Al2O3 (amorphous, 7.2 surface OH per nm²), surface O atom (bonded to H and Al, and to Ga of the adsorbate; 0.6 Å below the adsorbate-free surface's top heavy atom) beside intact adsorbed GaEt3, coverage 0.90 per nm² by r2SCAN ΔSCF on r2SCAN+rVV10 geometries (remark: its lab check passed, but had no case like this; one small patch, and a learned potential made the glass; the surface is metastable, as it has a lower form) → core-level O 1s binding energy (from the vacuum level of the adsorbate-free surface, calibrated to one measured line) 536.99 eV, core-level O 1s binding-energy shift (relative to the substrate's own line) 0.96 eV, initial-state part of the O 1s shift (relative to the substrate's own line) 0.44 eV, final-state (screening) part of the O 1s shift (relative to the substrate's own line) 0.52 eV
α-cristobalite SiO2 (101) with silanol number αOH = 4.9 nm⁻² (single silanols), surface O atom (bonded to Si, and to Sn of the adsorbate; 0.3 Å below the adsorbate-free surface's top heavy atom) beside the adsorbed product of the step Sn-O-H* + Hf(NMe2)4 → Sn-O-Hf(NMe2)3* + HNMe2 (earlier: SnCl4 binds at O-H and loses Cl as HCl, then H2O replaces the grafted group's Cl with OH, releasing HCl (three times)), coverage 0.61 per nm² by r2SCAN ΔSCF on r2SCAN+rVV10 geometries (remark: its lab check passed, but had no case like this; the product may have lower forms) → core-level O 1s binding energy (from the vacuum level of the adsorbate-free surface, calibrated to one measured line) 536.79 eV, core-level O 1s binding-energy shift (relative to the substrate's own line) -1.19 eV, initial-state part of the O 1s shift (relative to the substrate's own line) -0.57 eV, final-state (screening) part of the O 1s shift (relative to the substrate's own line) -0.62 eV